First-principles data

Q: What does HSE06 + Boltzmann transport with a constant relaxation time give for Y3Ni4B4C3 (No. 139) (after r2SCAN structural relaxation) (remark: the same calculation in r2SCAN missed its lab check on Hall coefficients for a constant mean free path)?
A: The ordinary low-field Hall coefficient RH for B ∥ a at 295 K (negative for electrons) is -4.96 ×10⁻¹⁰ m³/C, the low-field ordinary Hall coefficient RH at 295 K for B ∥ c is -3.44 ×10⁻¹⁰ m³/C and the ordinary Hall coefficient R0 in the weak-field limit at 295 K, averaged over directions (negative for electron-like carriers) is -4.46 ×10⁻¹⁰ m³/C.

Task: estimate the HSE06 + Boltzmann transport with a constant relaxation time result for ZrIn2 (No. 141) (after r2SCAN structural relaxation) (remark: the same calculation in r2SCAN missed its lab check on Hall coefficients for a constant mean free path; a component's sign depends on the scattering that is assumed).
Answer: ordinary low-field Hall coefficient RH for B ∥ a at 295 K (negative for electrons) 2.69 ×10⁻¹⁰ m³/C, low-field ordinary Hall coefficient RH at 295 K for B ∥ c -2.25 ×10⁻¹⁰ m³/C and ordinary Hall coefficient R0 in the weak-field limit at 295 K, averaged over directions (negative for electron-like carriers) 1.05 ×10⁻¹⁰ m³/C

Task: estimate the PBEsol + Boltzmann transport with a constant mean free path result for MgCo6Ge6 (No. 191) (after r2SCAN structural relaxation) (remark: the same calculation in r2SCAN missed its lab check; so anisotropic that a polycrystal's value can lie far from the mean).
Answer: ordinary low-field Hall coefficient RH for B ∥ a at 295 K (negative for electrons) 1.29 ×10⁻¹⁰ m³/C, low-field ordinary Hall coefficient RH at 295 K for B ∥ c -8.03 ×10⁻¹⁰ m³/C and ordinary Hall coefficient R0 in the weak-field limit at 295 K, averaged over directions (negative for electron-like carriers) -1.82 ×10⁻¹⁰ m³/C

Task: estimate the r2SCAN + spin-orbit coupling + Boltzmann transport with a constant mean free path result for BaHg2Tl2 (No. 136) (after r2SCAN structural relaxation) (remark: the same calculation in r2SCAN missed its lab check; the mean Hall coefficient's sign depends on the scattering that is assumed).
Answer: ordinary low-field Hall coefficient RH for B ∥ a at 295 K (negative for electrons) -7.07 ×10⁻¹⁰ m³/C, low-field ordinary Hall coefficient RH at 295 K for B ∥ c 11.7 ×10⁻¹⁰ m³/C and ordinary Hall coefficient R0 in the weak-field limit at 295 K, averaged over directions (negative for electron-like carriers) -0.810 ×10⁻¹⁰ m³/C

Task: estimate the LAK + Boltzmann transport with a constant relaxation time result for TiBe12 (I4/mmm) (r2SCAN structure) (remark: the same calculation in r2SCAN missed its lab check on Hall coefficients for a constant mean free path; so anisotropic that a polycrystal's value can lie far from the mean).
Answer: ordinary low-field Hall coefficient RH for B ∥ a at 295 K (negative for electrons) 1.94 ×10⁻¹⁰ m³/C, low-field ordinary Hall coefficient RH at 295 K for B ∥ c 6.37 ×10⁻¹⁰ m³/C and ordinary Hall coefficient R0 in the weak-field limit at 295 K, averaged over directions (negative for electron-like carriers) 3.42 ×10⁻¹⁰ m³/C

Q: What does HSE06 + Boltzmann transport with a constant mean free path give for h-ZrRuAs (after r2SCAN structural relaxation) (remark: the same calculation in r2SCAN missed its lab check; so anisotropic that a polycrystal's value can lie far from the mean)?
A: The ordinary low-field Hall coefficient RH for B ∥ a at 295 K (negative for electrons) is 1.40 ×10⁻¹⁰ m³/C, the low-field ordinary Hall coefficient RH at 295 K for B ∥ c is 15.3 ×10⁻¹⁰ m³/C and the ordinary Hall coefficient R0 in the weak-field limit at 295 K, averaged over directions (negative for electron-like carriers) is 6.03 ×10⁻¹⁰ m³/C.

Task: estimate the r2SCAN + spin-orbit coupling + Boltzmann transport with a constant relaxation time result for BaRh3Pb6 (No. 63) (r2SCAN-optimized geometry with lattice parameters c < a < b) (remark: the same calculation in r2SCAN missed its lab check on Hall coefficients for a constant mean free path; the mean Hall coefficient's sign depends on the scattering that is assumed; so anisotropic that a polycrystal's value can lie far from the mean).
Answer: ordinary low-field Hall coefficient RH for B ∥ a at 295 K (negative for electrons) 4.33 ×10⁻¹⁰ m³/C, ordinary RH (B ∥ b, B → 0, 295 K) 3.00 ×10⁻¹⁰ m³/C, low-field ordinary Hall coefficient RH at 295 K for B ∥ c 4.15 ×10⁻¹⁰ m³/C and ordinary Hall coefficient R0 in the weak-field limit at 295 K, averaged over directions (negative for electron-like carriers) 3.83 ×10⁻¹⁰ m³/C

Task: estimate the r2SCAN + Boltzmann transport with a constant relaxation time result for Zr5Pb3Te (No. 193) (after r2SCAN structural relaxation) (remark: this method missed its lab check on Hall coefficients for a constant mean free path).
Answer: ordinary low-field Hall coefficient RH for B ∥ a at 295 K (negative for electrons) 28.9 ×10⁻¹⁰ m³/C, low-field ordinary Hall coefficient RH at 295 K for B ∥ c -20.2 ×10⁻¹⁰ m³/C and ordinary Hall coefficient R0 in the weak-field limit at 295 K, averaged over directions (negative for electron-like carriers) 12.6 ×10⁻¹⁰ m³/C

Q: What does r2SCAN + Boltzmann transport with a constant relaxation time give for NbRuP (Pnma) (r2SCAN structure, axes b < a < c) (remark: this method missed its lab check on Hall coefficients for a constant mean free path; so anisotropic that a polycrystal's value can lie far from the mean)?
A: The ordinary low-field Hall coefficient RH for B ∥ a at 295 K (negative for electrons) is -0.009 ×10⁻¹⁰ m³/C, the ordinary RH (B ∥ b, B → 0, 295 K) is -10.8 ×10⁻¹⁰ m³/C, the low-field ordinary Hall coefficient RH at 295 K for B ∥ c is -12.2 ×10⁻¹⁰ m³/C and the ordinary Hall coefficient R0 in the weak-field limit at 295 K, averaged over directions (negative for electron-like carriers) is -7.67 ×10⁻¹⁰ m³/C.

Task: estimate the LAK + Boltzmann transport with a constant relaxation time result for PdTe2 (No. 164) (after r2SCAN structural relaxation) (remark: the same calculation in r2SCAN missed its lab check on Hall coefficients for a constant mean free path; without dispersion, so weakly bound layers or chains may lie too far apart).
Answer: ordinary low-field Hall coefficient RH for B ∥ a at 295 K (negative for electrons) -2.92 ×10⁻¹⁰ m³/C, low-field ordinary Hall coefficient RH at 295 K for B ∥ c -3.06 ×10⁻¹⁰ m³/C and ordinary Hall coefficient R0 in the weak-field limit at 295 K, averaged over directions (negative for electron-like carriers) -2.96 ×10⁻¹⁰ m³/C

Q: What does HSE06 + Boltzmann transport with a constant mean free path give for Y2Au2In (No. 127) (after r2SCAN structural relaxation) (remark: the same calculation in r2SCAN missed its lab check; the mean Hall coefficient's sign depends on the scattering that is assumed; so anisotropic that a polycrystal's value can lie far from the mean)?
A: The ordinary low-field Hall coefficient RH for B ∥ a at 295 K (negative for electrons) is 1.64 ×10⁻¹⁰ m³/C, the low-field ordinary Hall coefficient RH at 295 K for B ∥ c is -4.04 ×10⁻¹⁰ m³/C and the ordinary Hall coefficient R0 in the weak-field limit at 295 K, averaged over directions (negative for electron-like carriers) is -0.256 ×10⁻¹⁰ m³/C.

Q: What does PBEsol + Boltzmann transport with a constant mean free path give for γ-TiAl (No. 123) (after r2SCAN structural relaxation) (remark: the same calculation in r2SCAN missed its lab check; a component's sign depends on the scattering that is assumed)?
A: The ordinary low-field Hall coefficient RH for B ∥ a at 295 K (negative for electrons) is -0.299 ×10⁻¹⁰ m³/C, the low-field ordinary Hall coefficient RH at 295 K for B ∥ c is 0.562 ×10⁻¹⁰ m³/C and the ordinary Hall coefficient R0 in the weak-field limit at 295 K, averaged over directions (negative for electron-like carriers) is -0.012 ×10⁻¹⁰ m³/C.

Task: estimate the r2SCAN + Boltzmann transport with a constant relaxation time result for Zr2Si (No. 140) (after r2SCAN structural relaxation) (remark: this method missed its lab check on Hall coefficients for a constant mean free path; a component's sign depends on the scattering that is assumed; so anisotropic that a polycrystal's value can lie far from the mean).
Answer: ordinary low-field Hall coefficient RH for B ∥ a at 295 K (negative for electrons) 0.909 ×10⁻¹⁰ m³/C, low-field ordinary Hall coefficient RH at 295 K for B ∥ c 16.7 ×10⁻¹⁰ m³/C and ordinary Hall coefficient R0 in the weak-field limit at 295 K, averaged over directions (negative for electron-like carriers) 6.17 ×10⁻¹⁰ m³/C

Task: estimate the HSE06 + Boltzmann transport with a constant relaxation time result for Ba2Bi3 (No. 71) (relaxed using the r2SCAN functional, a the shortest axis and c the longest) (remark: the same calculation in r2SCAN missed its lab check on Hall coefficients for a constant mean free path; without dispersion, so weakly bound layers or chains may lie too far apart; a component's sign depends on the scattering that is assumed; so anisotropic that a polycrystal's value can lie far from the mean).
Answer: ordinary low-field Hall coefficient RH for B ∥ a at 295 K (negative for electrons) -2.98 ×10⁻¹⁰ m³/C, ordinary RH (B ∥ b, B → 0, 295 K) 7.32 ×10⁻¹⁰ m³/C, low-field ordinary Hall coefficient RH at 295 K for B ∥ c 4.39 ×10⁻¹⁰ m³/C and ordinary Hall coefficient R0 in the weak-field limit at 295 K, averaged over directions (negative for electron-like carriers) 2.91 ×10⁻¹⁰ m³/C

Task: estimate the PBEsol + Boltzmann transport with a constant mean free path result for mitrofanovite Pt3Te4 (after r2SCAN structural relaxation) (remark: the same calculation in r2SCAN missed its lab check; without dispersion, so weakly bound layers or chains may lie too far apart; so anisotropic that a polycrystal's value can lie far from the mean).
Answer: ordinary low-field Hall coefficient RH for B ∥ a at 295 K (negative for electrons) 2.77 ×10⁻¹⁰ m³/C, low-field ordinary Hall coefficient RH at 295 K for B ∥ c 4.57 ×10⁻¹⁰ m³/C and ordinary Hall coefficient R0 in the weak-field limit at 295 K, averaged over directions (negative for electron-like carriers) 3.37 ×10⁻¹⁰ m³/C

Task: estimate the PBEsol + Boltzmann transport with a constant relaxation time result for Ta3B2 (No. 127) (after r2SCAN structural relaxation) (remark: the same calculation in r2SCAN missed its lab check on Hall coefficients for a constant mean free path).
Answer: ordinary low-field Hall coefficient RH for B ∥ a at 295 K (negative for electrons) 1.86 ×10⁻¹⁰ m³/C, low-field ordinary Hall coefficient RH at 295 K for B ∥ c 3.02 ×10⁻¹⁰ m³/C and ordinary Hall coefficient R0 in the weak-field limit at 295 K, averaged over directions (negative for electron-like carriers) 2.25 ×10⁻¹⁰ m³/C

Task: estimate the LAK + Boltzmann transport with a constant relaxation time result for spinel CuRh2S4 (Fd-3m) (r2SCAN structure) (remark: the same calculation in r2SCAN missed its lab check on Hall coefficients for a constant mean free path; the mean Hall coefficient's sign depends on the scattering that is assumed).
Answer: normal Hall coefficient at 295 K (low field, negative for n-type conduction) -1.44 ×10⁻¹⁰ m³/C

Q: What does LAK + Boltzmann transport with a constant relaxation time give for BaRhIn2 (Cmcm) (r2SCAN structure, axes a < c < b) (remark: the same calculation in r2SCAN missed its lab check on Hall coefficients for a constant mean free path)?
A: The ordinary low-field Hall coefficient RH for B ∥ a at 295 K (negative for electrons) is -2.09 ×10⁻¹⁰ m³/C, the ordinary RH (B ∥ b, B → 0, 295 K) is 5.07 ×10⁻¹⁰ m³/C, the low-field ordinary Hall coefficient RH at 295 K for B ∥ c is 2.42 ×10⁻¹⁰ m³/C and the ordinary Hall coefficient R0 in the weak-field limit at 295 K, averaged over directions (negative for electron-like carriers) is 1.80 ×10⁻¹⁰ m³/C.

Q: What does r2SCAN + spin-orbit coupling + Boltzmann transport with a constant relaxation time give for Nb2Se (No. 12) (r2SCAN-optimized geometry with lattice parameters b < c < a) (remark: the same calculation in r2SCAN missed its lab check on Hall coefficients for a constant mean free path)?
A: The ordinary Hall coefficient R0 in the weak-field limit at 295 K, averaged over directions (negative for electron-like carriers) is -5.93 ×10⁻¹⁰ m³/C.

Q: What does LAK + Boltzmann transport with a constant relaxation time give for LuAu4 (No. 87) (after r2SCAN structural relaxation) (remark: the same calculation in r2SCAN missed its lab check on Hall coefficients for a constant mean free path)?
A: The ordinary low-field Hall coefficient RH for B ∥ a at 295 K (negative for electrons) is 2.23 ×10⁻¹⁰ m³/C, the low-field ordinary Hall coefficient RH at 295 K for B ∥ c is -1.10 ×10⁻¹⁰ m³/C and the ordinary Hall coefficient R0 in the weak-field limit at 295 K, averaged over directions (negative for electron-like carriers) is 1.12 ×10⁻¹⁰ m³/C.

Task: estimate the r2SCAN + spin-orbit coupling + Boltzmann transport with a constant mean free path result for T′-La2PdO4 (I4/mmm) (r2SCAN structure) (remark: the same calculation in r2SCAN missed its lab check; it has a gap, or nearly one, in some functional, so may be no metal; the mean Hall coefficient's sign depends on the scattering that is assumed; may not be converged; so anisotropic that a polycrystal's value can lie far from the mean; numerically unsure, as it hardly conducts in one direction).
Answer: ordinary low-field Hall coefficient RH for B ∥ a at 295 K (negative for electrons) 27.9 ×10⁻¹⁰ m³/C, low-field ordinary Hall coefficient RH at 295 K for B ∥ c -2.83 ×10⁻¹⁰ m³/C and ordinary Hall coefficient R0 in the weak-field limit at 295 K, averaged over directions (negative for electron-like carriers) 17.6 ×10⁻¹⁰ m³/C

Q: What does r2SCAN + Boltzmann transport with electron-phonon scattering give for Pt2Si (No. 139) (remark: this method missed its lab check on Hall coefficients for a constant mean free path; so anisotropic that a polycrystal's value can lie far from the mean)?
A: The ordinary low-field Hall coefficient RH for B ∥ a at 295 K (negative for electrons) is -0.994 ×10⁻¹⁰ m³/C, the low-field ordinary Hall coefficient RH at 295 K for B ∥ c is 0.687 ×10⁻¹⁰ m³/C, the ordinary Hall coefficient R0 in the weak-field limit at 295 K, averaged over directions (negative for electron-like carriers) is -0.434 ×10⁻¹⁰ m³/C and the 295 K Hall mobility calculated from directional means (phonon scattering only) is 11 cm² V⁻¹ s⁻¹.

Q: What does r2SCAN + spin-orbit coupling + Boltzmann transport with a constant relaxation time give for ZrGeSb (No. 129) (after r2SCAN structural relaxation) (remark: the same calculation in r2SCAN missed its lab check on Hall coefficients for a constant mean free path; a component's sign depends on the scattering that is assumed; so anisotropic that a polycrystal's value can lie far from the mean)?
A: The ordinary low-field Hall coefficient RH for B ∥ a at 295 K (negative for electrons) is -2.08 ×10⁻¹⁰ m³/C, the low-field ordinary Hall coefficient RH at 295 K for B ∥ c is 2.81 ×10⁻¹⁰ m³/C and the ordinary Hall coefficient R0 in the weak-field limit at 295 K, averaged over directions (negative for electron-like carriers) is -0.448 ×10⁻¹⁰ m³/C.

Task: estimate the r2SCAN + spin-orbit coupling + Boltzmann transport with a constant mean free path result for SrPtSi (No. 198) (after r2SCAN structural relaxation) (remark: the same calculation in r2SCAN missed its lab check).
Answer: normal Hall coefficient at 295 K (low field, negative for n-type conduction) 10.9 ×10⁻¹⁰ m³/C

Q: What does PBEsol + Boltzmann transport with a constant mean free path give for Pb (Fm-3m) (r2SCAN structure) (remark: the same calculation in r2SCAN missed its lab check; the mean Hall coefficient's sign depends on the scattering that is assumed)?
A: The normal Hall coefficient at 295 K (low field, negative for n-type conduction) is -0.317 ×10⁻¹⁰ m³/C.

Q: What does LAK + Boltzmann transport with a constant relaxation time give for LaAlGe (I41md) (r2SCAN structure) (remark: the same calculation in r2SCAN missed its lab check on Hall coefficients for a constant mean free path)?
A: The ordinary low-field Hall coefficient RH for B ∥ a at 295 K (negative for electrons) is -29.4 ×10⁻¹⁰ m³/C, the low-field ordinary Hall coefficient RH at 295 K for B ∥ c is 130 ×10⁻¹⁰ m³/C and the ordinary Hall coefficient R0 in the weak-field limit at 295 K, averaged over directions (negative for electron-like carriers) is 23.8 ×10⁻¹⁰ m³/C.

Q: What does PBEsol + Boltzmann transport with a constant mean free path give for AlB2-type VB2 (No. 191) (after r2SCAN structural relaxation) (remark: the same calculation in r2SCAN missed its lab check)?
A: The ordinary low-field Hall coefficient RH for B ∥ a at 295 K (negative for electrons) is -0.422 ×10⁻¹⁰ m³/C, the low-field ordinary Hall coefficient RH at 295 K for B ∥ c is -0.299 ×10⁻¹⁰ m³/C and the ordinary Hall coefficient R0 in the weak-field limit at 295 K, averaged over directions (negative for electron-like carriers) is -0.381 ×10⁻¹⁰ m³/C.

Task: estimate the PBEsol + Boltzmann transport with a constant relaxation time result for ZrGe2 (No. 63) (r2SCAN-optimized geometry with lattice parameters c < a < b) (remark: the same calculation in r2SCAN missed its lab check on Hall coefficients for a constant mean free path; so anisotropic that a polycrystal's value can lie far from the mean).
Answer: ordinary low-field Hall coefficient RH for B ∥ a at 295 K (negative for electrons) -27.1 ×10⁻¹⁰ m³/C, ordinary RH (B ∥ b, B → 0, 295 K) -1.93 ×10⁻¹⁰ m³/C, low-field ordinary Hall coefficient RH at 295 K for B ∥ c -30.6 ×10⁻¹⁰ m³/C and ordinary Hall coefficient R0 in the weak-field limit at 295 K, averaged over directions (negative for electron-like carriers) -19.9 ×10⁻¹⁰ m³/C

Q: What does r2SCAN + Boltzmann transport with electron-phonon scattering give for CaTl3 (No. 221) (remark: this method missed its lab check on Hall coefficients for a constant mean free path)?
A: The normal Hall coefficient at 295 K (low field, negative for n-type conduction) is -0.837 ×10⁻¹⁰ m³/C and the lattice-scattering-limited Hall mobility at 295 K is 4.7 cm² V⁻¹ s⁻¹.

Q: What does r2SCAN + spin-orbit coupling + Boltzmann transport with a constant mean free path give for ZrNiAl (No. 189) (after r2SCAN structural relaxation) (remark: the same calculation in r2SCAN missed its lab check; so anisotropic that a polycrystal's value can lie far from the mean)?
A: The ordinary low-field Hall coefficient RH for B ∥ a at 295 K (negative for electrons) is -0.803 ×10⁻¹⁰ m³/C, the low-field ordinary Hall coefficient RH at 295 K for B ∥ c is 72.3 ×10⁻¹⁰ m³/C and the ordinary Hall coefficient R0 in the weak-field limit at 295 K, averaged over directions (negative for electron-like carriers) is 23.6 ×10⁻¹⁰ m³/C.

Q: What does r2SCAN + Boltzmann transport with a constant mean free path give for TaMo2B2 (No. 127) (after r2SCAN structural relaxation) (remark: this method missed its lab check)?
A: The ordinary low-field Hall coefficient RH for B ∥ a at 295 K (negative for electrons) is -1.89 ×10⁻¹⁰ m³/C, the low-field ordinary Hall coefficient RH at 295 K for B ∥ c is -2.12 ×10⁻¹⁰ m³/C and the ordinary Hall coefficient R0 in the weak-field limit at 295 K, averaged over directions (negative for electron-like carriers) is -1.97 ×10⁻¹⁰ m³/C.

Q: What does r2SCAN + spin-orbit coupling + Boltzmann transport with a constant mean free path give for Nb2CS MAX phase (after r2SCAN structural relaxation) (remark: the same calculation in r2SCAN missed its lab check; a component's sign depends on the scattering that is assumed; so anisotropic that a polycrystal's value can lie far from the mean)?
A: The ordinary low-field Hall coefficient RH for B ∥ a at 295 K (negative for electrons) is 0.823 ×10⁻¹⁰ m³/C, the low-field ordinary Hall coefficient RH at 295 K for B ∥ c is -0.175 ×10⁻¹⁰ m³/C and the ordinary Hall coefficient R0 in the weak-field limit at 295 K, averaged over directions (negative for electron-like carriers) is 0.490 ×10⁻¹⁰ m³/C.